lanthanum yttrium oxide (space group P3m1, #156) by LDA -> electron effective mass m* 0.96 m₀
TaNbO5 (tantalum niobium oxide) (space group Pmc2_1, #26), -0.75% uniaxial strain along [010] by AM05 (remark: doubtful) -> electron effective mass m* 0.72 m₀
α-SnCN2H5I3 (space group Amm2), -1.5% uniaxial strain along [010] by LDA (remark: doubtful: the gap is so narrow that the bands may be inverted) -> electron effective mass m* 0.14 m₀
Mn2SnMoO7 (manganese tin molybdenum oxide) (space group Cm, #8) by LDA (remark: doubtful: the gap is so narrow that the bands may be inverted) -> electron effective mass m* 1.55 m₀